DFT results

monoclinic Ga$_2$O$_3$, lithium–fluorine defect pair (Li$_\text{Ga}$–F$_\text{O}$), charge +1, spin 1, on the Ga site with 4 O at a mean 1.84 Å and the O site with 3 Ga at a mean 1.91 Å, about Cs symmetry, nucleus: Li with 3 O at 1.83 to 1.93 Å and 1 F at 1.88 Å, part of the defect, 1.93 Å from the atom with the most spin by DD-PBE0 on HSE06 geometries → ⁷Li Fermi contact coupling A$_{iso}$ -3.06 MHz, lithium-7 axial hyperfine parameter (A∥ − a$_{iso}$)/2 -1.25 MHz, ⁷Li quadrupole coupling constant (QCC) 0.16 MHz, spin density integrated over the atom's Voronoi cell -0.005 electrons
monoclinic HfO2 (P21/c), In on Hf's site next to interstitial Li, charge -1, spin 1/2, about C1 symmetry, nucleus: Li with 4 O at 1.88 to 1.96 Å, 1 In at 2.42 Å and 1 Hf at 2.53 Å, part of the defect, 2.53 Å from the atom with the most spin by PBEsol on HSE06 geometries (remark: this charge is never the stable one) → ⁷Li Fermi contact coupling A$_{iso}$ -0.68 MHz, lithium-7 axial hyperfine parameter (A∥ − a$_{iso}$)/2 0.64 MHz, ⁷Li quadrupole coupling constant (QCC) -0.47 MHz, spin density integrated over the atom's Voronoi cell 0.013 electrons
wurtzite AlN, lithium–lithium defect pair (Li$_\text{Al}$–Li$_\text{Al}$), charge -1, spin 1/2, about C1 symmetry, nucleus: Li with 3 N at 1.93 to 1.96 Å, part of the defect, 3.1 Å from the atom with the most spin by r2SCAN on HSE06 geometries (remark: the ground state is unsure) → ⁷Li Fermi contact coupling A$_{iso}$ -0.72 MHz, lithium-7 axial hyperfine parameter (A∥ − a$_{iso}$)/2 0.71 MHz, ⁷Li quadrupole coupling constant (QCC) -0.47 MHz, spin density integrated over the atom's Voronoi cell 0.004 electrons